Computed values

| crystal | space group | system | method | result |
|---|---|---|---|---|
| NbTaP2 | Imm2 | +2% biaxial strain parallel to (001) | PBEsol | lowest optical phonon at the zone centre (negative if imaginary) 151.3 cm⁻¹ |
| HfZrS4 | P-6m2 | - | LDA | volume 20.7 Å³ per atom |
| InBAsP | Pmn21 | -0.8% biaxial strain in the (001) plane | PET-OMAD-S+D3(BJ) (machine-learned potential) | volume 17.9 Å³ per atom |
| SnLi2N2 | P-3m1 | under uniaxial strain of +0.5% in the [0001] direction | PBEsol | lattice constant a 3.255 Å; lattice constant c 5.468 Å; density 5.316 g/cm³; mean distance to the nearest neighbour 2.093 Å; shortest distance from N to its first shell of neighbours 2.054 Å; longest distance from N to its first shell of neighbours 2.250 Å |